MoSSe [P3m1], I-on-Se substitution (site 3 of 3), site fraction 1/12
functional: r2SCAN+D3(BJ)
substitutional energy: 1.82 eV

K2CuNiF6 [I4/mmm]
functional: PBEsol
largest atomic spin magnetic moment: 1.344 μB

RhPd8 [I4/mmm], (110) surface, 11.6 Å film
functional: vdW-DF2
work function: 5.53 eV

Fe15Pd [Pm-3m]
functional: PBEsol
electronic density of states near the Fermi level (within about 0.4 eV): 0.953 states/eV per atom
near-EF spin polarization: 13.90 %
largest atomic spin magnetic moment: 2.399 μB

GeO2 [I-42d], neutral O vacancy defect, periodic cell with 24 atoms
functional: HSE06@PBE
computed largest Eg near the Fermi energy: 5.297 eV
computed highest occupied to lowest unoccupied eigenvalue gap: 5.297 eV
lab value: undoped GeO2 (rutile, P42/mnm): band gap 4.6 eV

YTaN2O [Pnma], (1 0 0) surface, 8.5-Å-thick slab
functional: r2SCAN+D3(BJ)-ATM
electron affinity (EA): 3.57 eV

ScSi2TaO8 [I-4m2]
functional: mBJ
computed Eg: 5.11 eV

ZrNiGe2 [P4/nmm], neutral Zr vacancy defect, periodic cell with 32 atoms
functional: PBEsol
electronic density of states near the Fermi level (within about 0.4 eV): 0.612 states/eV per atom

HfZrPt2 [P4mm]
functional: PBEsol
atomic volume: 18.5 Å³ per atom

Co2WSiGe [Cmcm]
functional: LDA
electronic density of states near the Fermi level (within about 0.4 eV): 0.775 states/eV per atom
Co2WSi2–Co2WGe2 mixing energy (I4/mmm endmembers as reference): 9.366 meV per atom

YOs2Si2 [I4/mmm], (1 0 0) surface, 6.2-Å-thick slab
functional: PBEsol
computed Eg: 0.00 eV

stannite-type Cu2HgGeS4, Te-on-Ge substitution, site fraction 1/4
functional: mBEEF
remark: doubtful: it includes the strain energy of another functional's geometry
substitutional energy: 2.45 eV

NbSn3S8 [P2/m]
functional: r2SCAN+D3(BJ)
electronic density of states near the Fermi level (within about 0.4 eV): 0.197 states/eV per atom

RhAs2 [P2_1/c]
functional: MACE-MPA-0 (machine-learned potential)
atomic volume: 17.9 Å³ per atom

MgNi2AsO6 [R3], neutral Mg interstitial, 40-atom supercell, elemental reference states
functional: HSE06
remark: doubtful: it includes the strain energy of another functional's geometry
formation energy: -4.79 eV

CrAsO4 [Pnma]
functional: r2SCAN
lattice parameter a: 8.987 angstrom
lattice constant b: 6.264 angstrom
cell parameter along the c axis: 4.777 angstrom

Ti6IrCo [I4/mmm], (1 0 0) surface, 8.5-Å-thick slab
functional: PBEsol
computed Eg: 0.00 eV

Al3P2Sb [Imm2], neutral P vacancy, 54-atom cell, from the pure elements
functional: AM05
remark: doubtful: it includes the strain energy of another functional's geometry
formation energy: 3.75 eV

Mo3W5Cr [Imm2]
functional: r2SCAN+rVV10
E_form: 0.06 eV/atom

LuHCl [R-3m]
functional: optPBE-vdW
atomic volume: 17.5 Å³ per atom

Cr15Co [Pm-3m]
functional: PBEsol
remark: doubtful
electronic density of states near the Fermi level (within about 0.4 eV): 0.835 states/eV per atom
near-EF spin polarization: 13.37 %
largest atomic spin magnetic moment: 0.972 μB

Sr3Mg2Cd2La [I4mm]
functional: r2SCAN
electronic density of states near the Fermi level (within about 0.4 eV): 0.835 states/eV per atom
Sr3Mg4La–Sr3Cd4La mixing energy (P4/mmm endmembers as reference): 10.22 meV per atom

Co4NiCu [P3m1]
functional: MACE-MPA-0 (machine-learned potential)
atomic volume: 11.1 Å³ per atom

W2MoSe4Te2 [Cm]
functional: rev-vdW-DF2
remark: doubtful
average electron effective mass: 0.57 m0